First-principles data

ZrPdAg [P4/nmm], Mo substituting for Zr, 1 in 8
functional: PBEsol
mean density of states in a window of roughly ±0.4 eV centred on EF: 0.519 states/eV per atom

CoCu7 [I4/mmm], neutral Cu vacancy (site 1 of 3), 32-atom cell, Cu-rich
functional: r2SCAN
formation energy: 1.4 eV

ZrSn2Se6 [R-3], 2D sheet, number of layers: 3
functional: HSE06+D3
IP: 6.7 eV

VSn2S6 [R-3], 2D sheet, 1L
functional: r2SCAN+D3(BJ)
remark: doubtful: the cells may differ in a second way, such as a distortion that only some of them made, so their differences needn't come from the stated change
cleaving energy: 0.3 J m⁻²

MgGaAlSe2TeS [P1]
functional: PET-MAD-S 1.6 (machine-learned potential)
polycrystalline transverse sound velocity: 2.291 km s⁻¹
elastic Debye temperature θD: 254.7 K

chalcopyrite AgInS2 [I-42d], Nb substituting for In, 1 in 10
functional: r2SCAN
total magnetization of the cell: 1.926 Bohr magnetons
largest atomic spin magnetic moment: 1.144 Bohr magnetons

KRbCd2F6 [Fm-3m]
functional: AM05
GH: 22.40 GPa
aggregate Young's modulus Y (VRH): 59.47 GPa
Poisson's ratio (Voigt–Reuss–Hill average): 0.328
vL (polycrystal): 4.456 km s⁻¹
polycrystalline transverse sound velocity: 2.256 km s⁻¹
elastic Debye temperature θD: 290.1 K

α-quartz GeO2, germanium-site cadmium (Cd_Ge), Cd doping level: 16.7%
functional: PBEsol+SOC
total magnetization of the cell: 2 Bohr magnetons
largest atomic spin magnetic moment: 0.421 Bohr magnetons
maximum on-site orbital magnetic moment (absolute value): 0.006 Bohr magnetons

ScTeS [Cmcm], tellurium-site iodine (I_Te), 1 of 12 replaced
functional: r2SCAN+SOC
mean density of states in a window of roughly ±0.4 eV centred on EF: 0.300 states/eV per atom

SiAs, 2D sheet
functional: HSE06
IP: 5.9 eV

MgRu2Ge2(100) surface [I4/mmm], 8.4 Å thick
functional: WC
remark: doubtful: it includes the strain energy of another functional's geometry
surface energy: 1.8 J m⁻²

CsPrS2(11-20) surface [R-3m], 4.2 Å thick
functional: r2SCAN
CBM depth below vacuum: 3.1 eV

La2S3(010) surface [C2/m], 18.9 Å thick
functional: PET-MAD-S 1.6 (machine-learned potential)
surface energy: 0.5 J m⁻²

NbAu [Cmme]
functional: r2SCAN+D3(BJ)
calculated band gap Eg: 0.0 eV

Sr2Ir3CuGe4 [C222], germanium-site aluminum (Al_Ge) (site 1 of 3), 1 of 12 replaced
functional: PBEsol
mean density of states in a window of roughly ±0.4 eV centred on EF: 0.565 states/eV per atom

Zr2Pt2Te2SSe5 [Pm]
functional: MS0
remark: doubtful: it includes the strain energy of another functional's geometry
formation energy per atom: -0.8 eV atom⁻¹

Sc3GaO [Cmcm]
functional: PBEsol
mean density of states in a window of roughly ±0.4 eV centred on EF: 0.687 states/eV per atom
GH: 74.76 GPa
aggregate Young's modulus Y (VRH): 182.2 GPa
highest zone-center phonon frequency of the computed cell: 412.0 1/cm
Poisson's ratio (Voigt–Reuss–Hill average): 0.219
vL (polycrystal): 6.777 km s⁻¹

Ba2MgAu4Ge3 [P-4m2], neutral magnesium-on-gold antisite defect (Mg_Au) (site 3 of 3), 30-atom simulation cell
functional: HSE06
mean density of states in a window of roughly ±0.4 eV centred on EF: 0.374 states/eV per atom

Ag2SbTe2Se [Cmc21], (010) surface, 10.8 Å film
functional: TM
E_vac − EF: 4.8 eV

ordered In1.5Ga1.5Se4 [R-3m], selenium-site chlorine (Cl_Se) (next to 2 Ga and 2 In), 1 of 16 replaced
functional: BEEF-vdW
mean density of states in a window of roughly ±0.4 eV centred on EF: 0.311 states/eV per atom

Pd9GaSn2 [I4mm], neutral Pd vacancy (site 4 of 6), 24-atom cell
functional: HSEsol
mean density of states in a window of roughly ±0.4 eV centred on EF: 0.285 states/eV per atom

Zn3Se2Te [F222]
functional: OFR2
V/N: 24 Å^3/atom

Ba3SrSnS5 [Cm]
functional: LDA
formation energy per atom: -1.9 eV atom⁻¹

Hf2NiC(001) surface [Cmcm], 10.1 Å thick
functional: vdW-DF3-opt2
E_vac − EF: 4.0 eV

Co3ZnGa2 [P4/mmm]
functional: HSE06
mean density of states in a window of roughly ±0.4 eV centred on EF: 0.226 states/eV per atom

FeCoAl2 [Pmma], Sn substituting for Al (next to 2 Co and 6 Fe), 1 in 16
functional: vdW-DF2
mean density of states in a window of roughly ±0.4 eV centred on EF: 0.737 states/eV per atom
spin polarisation in the vicinity of the Fermi level: -18.51 %

SrScPt2In [I-4m2]
functional: r2SCAN
lattice parameter along the a axis: 4.364 Å
unit cell dimension c: 12.01 Å

ZnSn2Bi [R3m]
functional: PBEsol
mean density of states in a window of roughly ±0.2 eV centred on EF: 0.410 states/eV per atom
mean Fermi velocity ⟨vF⟩: 8.782 10⁵ m/s

Y4CoPd [C2/c], (001) surface, 7.6 Å film
functional: LDA
mean density of states in a window of roughly ±0.2 eV centred on EF: 1.097 states/eV per atom

MnFe2Pt [I4/mmm], (100) surface, 7.2 Å film
functional: HSE12s
remark: not the ground state
net magnetization: 2.8 μB per atom

CoNi2Al4(0001) surface [R-3m], 19.4 Å thick
functional: vdW-DF-cx
remark: doubtful: it includes the strain energy of another functional's geometry
surface energy: 2.0 J m⁻²

YRu2CP [Cmcm], (100) surface, 7.5 Å film
functional: optB88-vdW
E_vac − EF: 4.4 eV